wurtzite ZnO (P63mc), vacancy of O, charge +1, spin 1/2, about C3v symmetry, nucleus: Zn with 4 O at 1.96 to 1.97 Å, 3.25 Å from the atom with the most spin / HSE (remark: this charge is never the stable one; the isotropic part lacks core polarization) / ⁶⁷Zn principal hyperfine coupling constant (smallest in magnitude): -4.41 MHz / intermediate-magnitude principal value of the ⁶⁷Zn hyperfine tensor: -4.71 MHz / ⁶⁷Zn HFC tensor eigenvalue of greatest magnitude: -4.71 MHz